Sc$_{6}$S$_{2}$Se$_{2}$Te$_{5}$ (C2/m), under 0.5 GPa; HSE06+D3; volume: 26.9 Å³ per atom
Mg4HgSe5 (I4/mmm); PET-OMat-S (machine-learned potential); volume: 21.9 Å³ per atom
V$_{7}$Ta (I4/mmm); SevenNet-l3i5 (machine-learned potential); volume: 14.0 Å³ per atom
Al$_{5}$NiCoTi$_{4}$ (Pm), -2% (010) biaxial strain; DFT-r2SCAN (remark: doubtful); total energy per atom referenced to zero strain: 9.946 meV per atom
AuS$_{2}$Cl (C222$_{1}$), ε_[100] = +0.5%, uniaxial; PBEsol+D3; electron effective mass: 0.44 m_0
Cu$_{2}$IrBa (R$\bar{3}$m), lattice parameters set to BaNiCu$_{2}$ values; PET-OMat-S (machine-learned potential); compression modulus: 81 GPa
Rh4Pt6NiRu (P-1); PET-OMat-S (machine-learned potential); volume: 14.6 Å³ per atom
NiCo$_{2}$Si$_{2}$ (R3m); DFT-r2SCAN; density: 7.327 g cm⁻³; mean NN distance: 2.291 Å; a-axis lattice constant: 3.783 Å; unit-cell parameter c: 12.76 Å; average Si-site bond length (14 nearest neighbors): 2.555 Å